Simulation summary

compound & symmetry & method & result \\
\hline
CsBe2VF8 & R-3 & HSE & size of the largest magnetic moment inside any vanadium atomic sphere 1.56 μB \\
V2Ti4C3S3 & C2/c & HSE & size of the largest magnetic moment inside any vanadium atomic sphere 1.15 μB \\
IrCa2C2 & P-3m1 & r²SCAN & ⟨V_Bader⟩(Ca) 14.5 Å3; ⟨V_Bader⟩(Ir) 31.2 Å3; ⟨V_Bader⟩(C) 16.0 Å3 \\
Ni7Sc & P-6m2 & r²SCAN & computed bandgap 0.00 eV \\
SrY5Te6 & C2/m & r2SCAN+rVV10 & interband imaginary permittivity ε″ at 3 eV 1.6; interband imaginary permittivity ε″ at 5 eV 8.5 \\
Ag2La13 & P-1 & r²SCAN & formation energy per atom -0.06 eV per atom \\
Al4PtRuY2 & Amm2 & r²SCAN & plasma frequency 3.61 eV; √⟨v_F²⟩ 4.20 ×10⁵ m/s; figure of merit ρ0λ 17.1 ×10⁻¹⁶ Ω m²; smallest principal plasma frequency 3.13 eV; maximum plasma frequency 4.35 eV; best-axis ρλ 12.2 ×10⁻¹⁶ Ω m² \\
Mg3AgK4F12 & Im-3m & r²SCAN & nearest-neighbour Mg–F distance 1.92 Å; nearest-neighbour Ag–F distance 2.16 Å; nearest-neighbour K–F distance 2.89 Å \\
lanthanum vanadate & P2_1/c & r2SCAN shifted to the HSE06 gap & photon energy hν at the 1 per micron onset of direct absorption 5.25 eV; computed absorption threshold measured from the band-gap energy 0.10 eV; photon energy hν at the 10 per micron onset of direct absorption 5.43 eV; direct absorption coefficient at 589 nm 0.00 per μm; η_max of an ideal 0.5 μm thick solar cell (direct transitions only) 0.0 % \\
α-quartz-type beryllium fluoride & - & r²SCAN & per-atom electron population of the occupied F(2p) states 5.6; fluorine 2p band centre (filled states only, valence band top at zero) -1.69 eV \\
Sc2La2O & P4/mmm & r²SCAN & density of states at the Fermi level 0.65 per eV per atom \\
Sn2La6GeTe3 & C2/m & r2SCAN+rVV10 & density of states at the Fermi level 0.15 per eV per atom \\
Al5Mn2 & P6_3/mmc & r²SCAN & highest spin moment in any atom-centred sphere 2.51 μB; energy difference E_non-AM − EAM between the most stable non-altermagnetic and altermagnetic orders -135 meV per magnetic atom \\
PdRhNi2Ge2 & P4mm & r²SCAN & bulk elastic modulus 196 GPa \\
Bi5Zn2Ca5 & C2/m & r2SCAN+rVV10 & interband imaginary permittivity ε″ at 0.5 eV 21; interband imaginary permittivity ε″ at 0.75 eV 16; interband imaginary permittivity ε″ at 1 eV 15; interband imaginary permittivity ε″ at 1.25 eV 15; interband imaginary permittivity ε″ at 1.5 eV 14; interband imaginary permittivity ε″ at 2 eV 19 \\
InTmLa2O6 & P2_1/c & r²SCAN & me* 0.60 m_e \\